crystal; symmetry; theory; E_f [eV per atom]; experiment
Ba2LuSbO6; Fm-3m; r2SCAN; -2.96; -
monoclinic CuCo2F9; C2, monoclinic; r2SCAN+U; -1.96; -
Mg3MnO4; I4/mmm; r2SCAN+U; -2.75; -
monoclinic MgBeSe2; Cm, monoclinic; r2SCAN; -1.15; -
monoclinic Mg5NiO6; C2/m, monoclinic; r2SCAN+U; -2.75; -
triclinic AuPS4; P-1, triclinic; r2SCAN+rVV10; -0.18; -
monoclinic BaPd(SO4)2; C2/m, monoclinic; r2SCAN; -1.74; -
orthorhombic Sr4Cu3Mn2O4S4; Ibam, orthorhombic; r2SCAN; -1.90; -
rhombohedral Ba2NBr; R-3m, rhombohedral; r2SCAN+rVV10; -1.50; -
triclinic La2GeO4(CO3); P-1, triclinic; r2SCAN; -2.75; -
monoclinic LiH3As2O7; C2/m, monoclinic; r2SCAN; -1.37; -
orthorhombic Ba2GaSbS5; Pnma, orthorhombic; r2SCAN+rVV10; -1.53; -
rock-salt cadmium(II) sulfide; Fm-3m, cubic; r2SCAN; -0.73; CdS (wurtzite, P63mc): formation enthalpy = -157 kJ/mol, or -0.814 eV/atom (298 K)
rhombohedral octalithium stannate; R-3, rhombohedral; r2SCAN; -2.03; -
rhombohedral chromium aluminum carbide; R3m, rhombohedral; r2SCAN; -0.11; -
monoclinic Ta3SBr7; Cm, monoclinic; r2SCAN+rVV10; -1.09; -